DFT results

ordered Hg₀.₂₅Cd₀.₇₅Se [No. 215], V_Hg / r2SCAN+rVV10 with HSE06 band edges / unpaired electrons (charge +2): 0.00 / unpaired electrons (charge -1): 1 / unpaired electrons (charge -2): 0.00
Sr₂Ge₂Se₅ [No. 14], Hᵢ / r2SCAN+rVV10 with HSE06 band edges (remark: further charges may be stable) / transition level above valence band (+1/-1): 1.59 eV / transition level below conduction band (+1/-1): 0.55 eV
Bi₄P₆Se₁₈(001) surface [No. 2], Se-terminated, with Se and 3 Se beneath / r2SCAN+rVV10 / tensile surface stress averaged over directions: 0.0 N/m
Sr2VN3 [C2/c], self-trapped electron / DFT-r2SCAN (remark: no self-trapped carrier was found) / trapping energy: 0.00 eV
IrGd₃(001) surface [No. 62], Ir-terminated, with Gd beneath / DFT-r2SCAN / surface energy: 1.0 J/m2
ordered MgSe₀.₅S₀.₅ [No. 166], S/Se site exchange, charge: 0 / DFT-r2SCAN / energy to exchange two nearby atoms: 0.01 eV
ordered Mg₀.₂Cd₀.₈Se [No. 82], Seᵢ / r2SCAN+rVV10 with HSE06 band edges / zero phonon line (electron capture at charge +1): 1.59 eV / relaxation energy (electron capture at charge +1): 0.28 eV / mean phonon energy (electron capture at charge +1): 25 meV / lower bound on the Huang Rhys factor (electron capture at charge +1): 11.3 / classical barrier to nonradiative capture (electron capture at charge +1): 1.50 eV / emission peak if radiative (electron capture at charge +1): 1.31 eV
Ca3As2 [P-3m1], (0001) surface, ending in Ca over As, from the bulk band edges / DFT-HSE06 / electron affinity: 1.2 eV
Bi₄Sr₈OF₂(103) surface [No. 139], terminated by a half-occupied layer of SrO, with Sr beneath, from the bulk band edges / DFT-HSE06 / ionization potential: 2.4 eV
MgBaO₂ [No. 129], Al_Mg, in the growth regime where the defect forms most readily / r2SCAN with HSE06 band edges / formation energy with Fermi level at valence band top (charge +1): -3.27 eV / formation energy with Fermi level at valence band top (charge 0): 0.90 eV
BaSb2B4O12 [C2/c], neutral B vacancy, site 8f at 0.12 0.03 0.89, B-rich / DFT-r2SCAN / unrelaxed formation energy: 11.26 eV / change of net moment: 1 μB
corundum (Al₂O₃), Mg_Al-La_Al pair / DFT-HSE06 (remark: another spin is within 0.1 eV) / net spin moment (charge +2): 1 μB
Zn₂BaO₃ [No. 71], V_O, Wyckoff position 4j (0.5, 0, 0.21), chemical potential limit giving the lowest defect formation energy / r2SCAN with HSE06 band edges (remark: further charges may be stable) / formation energy with Fermi level in mid gap: -0.23 eV
RuAsTe(001) surface [No. 14], Te-terminated, with As beneath / DFT-r2SCAN / tensile surface stress averaged over directions: -0.1 N/m
KReO4 [I41/a], (001) surface, ending in 2 O over KRe, from the bulk band edges / DFT-HSE06 / electron affinity: 3.1 eV
SrCuF6 [R-3m], (10-11) surface, ending in half a plane of Sr over 2 F / DFT-r2SCAN / moment within spheres of topmost atoms (Cu): 0.60 μB
Ga₀.₇₅Fe₀.₂₅As [No. 216], chemically disordered alloy / DFT-r2SCAN / volume: 23 Å³/atom
ordered Zr₀.₅Ti₀.₅O₂ [No. 13], Al_Zr / DFT-HSE06 / transition level above valence band (+1/0): 0.65 eV / transition level below conduction band (+1/0): 4.10 eV / transition level above valence band (0/-1): 0.82 eV / transition level below conduction band (0/-1): 3.92 eV
Cd₂HgTe₃(331̄) surface [No. 9], Cd2HgTe3-terminated, with Cd2HgTe3 beneath, from the bulk band edges / r2SCAN+rVV10 / ionization potential: 5.3 eV
SiO₂(130) surface [No. 12], O-terminated, with Si beneath / DFT-r2SCAN / filled surface states above valence top: 1.84 eV / empty surface states below conduction bottom: 0.59 eV / tensile surface stress averaged over directions: 0.6 N/m
Ga₂MgSiAs₄ [No. 121], V_As, in the growth regime where the defect forms most readily / r2SCAN with HSE06 band edges / formation energy with Fermi level in mid gap: 2.72 eV
K2Mo2O7 [P-1], (001) surface, ending in O over K, from the bulk band edges / DFT-r2SCAN / ionization potential: 6.7 eV
Ti₃MgN₄(201) surface [No. 65], Ti3MgN4-terminated, with Ti3MgN4 beneath / DFT-r2SCAN / tensile surface stress averaged over directions: 3.6 N/m
Ge2ON2 [Cmc21], Al on Ge's site, in equilibrium with the phases into which the crystal would decompose / r2SCAN with HSE06 band edges (remark: further charges may be stable) / formation energy with Fermi level at valence band top (charge 0): 2.80 eV / formation energy with Fermi level at valence band top (charge -1): 4.19 eV
RhLaSi₃(001) surface [No. 107], La-terminated, with Si beneath / DFT-r2SCAN / work function: 2.5 eV
MoGaF₆(101̄4) surface [No. 148], F-terminated, with F and GaMoF₂ beneath / r2SCAN+U / outer atoms move out from slab middle (F): 0.07 Å
Y3ONS2 [C2/m], Zr on Y's site, site 4i at 0.39 0 0.06 / r2SCAN with HSE06 band edges (remark: further charges may be stable) / transition level below conduction band (+1/0): 0.07 eV
monoclinic NbAlO₄, Si_Al, in the growth regime where the defect forms most readily / r2SCAN with HSE06 band edges (remark: further charges may be stable) / formation energy with Fermi level in mid gap: -0.54 eV
zinc-blende BeSe, Hᵢ, in the growth regime where the defect forms most readily / r2SCAN with HSE06 band edges / formation energy with Fermi level in mid gap: 2.72 eV
CsCdP3O9 [Pnma], Cd on Cs's site, in the growth that favours it most / r2SCAN with HSE06 band edges / formation energy with Fermi level at valence band top (charge +1): -1.84 eV / formation energy with Fermi level at valence band top (charge 0): 1.92 eV / formation energy with Fermi level at valence band top (charge -1): 6.27 eV
VLuO₃ perovskite(100) surface, terminated by 2 O, with Lu beneath, from the bulk band edges / DFT-HSE06 / electron affinity: 2.5 eV
Nb2Pd3Se8 [Pbam], Se vacancy, site 4h at 0.07 0.38 0.5 / DD-RSH-CAM / transition level above valence band (+1/0): 0.35 eV / transition level below conduction band (+1/0): 0.65 eV